formula, system, method, remark, result
the gas-phase reaction MnCp2 → MnCp + Cp, -, a collision-limit estimate on r2SCAN-D4//PBE0-D3(BJ), not checked against measurements; a ground state's spin is unsure, log10 of the upper limit to the high-pressure-limit rate constant (s⁻¹) at 200 °C -11.7; log10 of the upper limit to the high-pressure-limit rate constant (s⁻¹) at 300 °C -6.4; log10 of the upper limit to the high-pressure-limit rate constant (s⁻¹) at 400 °C -2.7
a-Al₂O₃ (7.2 F/nm²), "Co atom (bonded to 7 C) of intact adsorbed CoCp(CO)2, θ = 0.90 nm⁻²", r2SCAN ΔSCF on r2SCAN+rVV10 geometries, "not checked against measurements; one small patch, and a learned potential made the glass; the surface is metastable, as it has a lower form; a bond of the surface opens; less sure for a transition metal in a compound", core-level Co 2p3/2 binding-energy shift (relative to Co bonded to 7 C in gaseous CoCp(CO)2) 0.82 eV; initial-state part of the Co 2p3/2 shift (relative to Co bonded to 7 C in gaseous CoCp(CO)2) 1.63 eV; final-state (screening) part of the Co 2p3/2 shift (relative to Co bonded to 7 C in gaseous CoCp(CO)2) -0.81 eV
bare amorphous InGaZnO4, "C atom (in C2H6Ga; bonded to 3 H and Ga; C-Ga 1.97 Å) of reacted GaMe3 (split into C2H6Ga (on O) and CH3 (on Ga)), coverage 0.86 per nm²", PBEsol ΔSCF on r2SCAN+rVV10 geometries, "not checked against measurements; one small patch, and a learned potential made the glass; other products may be lower", C 1s core-level shift (CLS) referenced to C with 3 H and one Ga as bonded neighbors in the free TMGa molecule 0.18 eV
H-terminated Si₀.₅Ge₀.₅(100)-(2×1) surface with one H per dimer atom, "etch step H(g) → H (on the site's own Si), with the surface's Ge-Si parted (the first reaction of H• near the Si-Ge dimer bond of (*Ge)2(*GeH)SiH), initial bond lengths at one Si site: Si–H 1.49 Å, Si–Ge 2.38, 2.39, 2.44 Å, cell area 1.22 nm²", r2SCAN+rVV10, one random arrangement of the alloy, new Si–H bond length in the product 1.50 Å
Pt(111) (clean surface), "tricarbonyl(trimethylenemethane)ruthenium adsorbed on a full inhibitor layer of (dimethylamino)trimethylsilane (bound by SiMe3(NMe2) → SiC5H14N* + ½ H2; 1.8 per nm²), slab cell with a surface area of 1.67 nm²", transition-state theory on optB88-vdW//r2SCAN+rVV10, not checked against measurements; it binds more strongly between the inhibitors; rates may be too high at low temperature; with estimated vibrations, log10(k_des/s⁻¹) for molecular desorption at 150 °C 11.1; log10(k_des/s⁻¹) for molecular desorption at 250 °C 12.4
isolated neutral C–Al atom pair, most stable electronic state found within the spin-unrestricted approach, scalar-relativistic r2SCAN, -, spin-squared expectation value ⟨S²⟩ at 0.7 Å 0.75; spin-squared expectation value ⟨S²⟩ at 0.8 Å 0.76; spin-squared expectation value ⟨S²⟩ at 0.9 Å 0.76; spin-squared expectation value ⟨S²⟩ at 1 Å 0.76; spin-squared expectation value ⟨S²⟩ at 1.1 Å 0.77; spin-squared expectation value ⟨S²⟩ at 1.2 Å 0.77
gas-phase dissociation Ti(MeCp)Br3 → TiBr3 + MeCp, -, PBE0-D3(BJ)//ωB97X-D3(BJ), not checked against measurements, bond dissociation energy at 0 K 3.16 eV
"strontium- and silicon-codoped wurtzite GaN, with 4.17% and 4.17% of cation sites occupied, respectively", "zero external stress, random alloy modelled by one Ga₄₄Sr₂Si₂N₄₈ SQS", r2SCAN+rVV10, -, effective CN of N 3.8; average first-shell bond length of N 1.937 Å